First-principles data

PET-OMAD-S (machine-learned potential) run on monoclinic Hg3 Se1 Te2 (C2) finished: shear modulus (Hill average) = 12.05 GPa, Young's modulus (Hill average) = 31.27 GPa, Poisson's ratio (Hill average) = 0.298, longitudinal speed of sound in a polycrystal = 2.144 km/s, transverse speed of sound in a polycrystal = 1.150 km/s, elastic Debye temperature = 125.3 K
PBEsol run on Ga6As5Sb (P3m1), on the lattice of Al6As5Sb finished: shear modulus (Hill average) = 38.25 GPa, Young's modulus (Hill average) = 95.30 GPa, elastic constant C11 = 118.4 GPa, elastic constant C12 = 38.85 GPa, elastic constant C13 = 29.55 GPa, elastic constant C33 = 129.9 GPa
PET-MAD-S 1.6 (machine-learned potential) run on MgTi2B6 (P6/mmm) finished: shear modulus (Hill average) = 194.2 GPa, Young's modulus (Hill average) = 420.2 GPa, elastic constant C11 = 463.6 GPa, elastic constant C12 = 33.19 GPa, elastic constant C13 = 38.63 GPa, elastic constant C33 = 366.4 GPa
Stillinger-Weber (force field) run on monoclinic Cd1 Se1 Te4 Zn4 (Cm) finished: shear modulus (Hill average) = 21.87 GPa, Young's modulus (Hill average) = 57.75 GPa, Poisson's ratio (Hill average) = 0.320, longitudinal speed of sound in a polycrystal = 3.818 km/s, transverse speed of sound in a polycrystal = 1.963 km/s, elastic Debye temperature = 215.1 K
WC run on Si3Bi4 (P-43m) finished: shear modulus (Hill average) = 17.60 GPa, Young's modulus (Hill average) = 46.35 GPa, elastic constant C11 = 60.21 GPa, elastic constant C12 = 33.20 GPa, elastic constant C44 = 21.01 GPa, Poisson's ratio (Hill average) = 0.317
SevenNet-0 (machine-learned potential) run on rhombohedral Co3 Hf2 Y2 (R-3m) (remark: doubtful: it relaxed to a cell whose proportions differ from the given one's by over 8%) finished: shear modulus (Hill average) = 20.57 GPa, Young's modulus (Hill average) = 57.11 GPa, elastic constant C11 = 126.7 GPa, elastic constant C12 = 87.64 GPa, elastic constant C13 = 74.60 GPa, elastic constant C33 = 81.65 GPa
PET-OMat-S (machine-learned potential) run on tetragonal Nb1 Pt12 Sb2 Zr1 (I4/mmm) finished: shear modulus (Hill average) = 48.85 GPa, Young's modulus (Hill average) = 134.7 GPa, elastic constant C11 = 223.3 GPa, elastic constant C12 = 164.5 GPa, elastic constant C13 = 158.6 GPa, elastic constant C33 = 261.6 GPa
SevenNet-0 (machine-learned potential) run on rhombohedral Cd3 Hg2 Se1 Te4 (R3m) finished: shear modulus (Hill average) = 9.73 GPa, Young's modulus (Hill average) = 26.72 GPa, elastic constant C11 = 50.39 GPa, elastic constant C12 = 28.47 GPa, elastic constant C13 = 26.11 GPa, elastic constant C33 = 54.64 GPa